First-principles data

Formula & Case & Functional & Remark & Vertical defect level above the valence band edge of amorphous ZrO$_2$, charge state +1 to 0 [eV] & Structural relaxation energy after vertical charging, q = +1 to q = 0 [eV] & Vertical defect level above the valence band edge of amorphous ZrO$_2$, charge state 0 to +1 [eV] & Structural relaxation energy after vertical charging, q = 0 to q = +1 [eV] & Total mass-weighted displacement, +1/0 [amu^½ Å] \\
\hline
interstitial O near the a-ZrO$_2$/a-Al$_2$O$_3$ interface & depth 5.3 Å in amorphous ZrO$_2$ measured from interface 1, bonds to 1 O and 2 Zr in the +2 charge state and to 3 Zr in the -2 state & hybrid DFT (HSE06) & one site in one model; this method missed its lab check; includes rebonding & 3.29 & 1.72 & 0.08 & 1.49 & 8.0 \\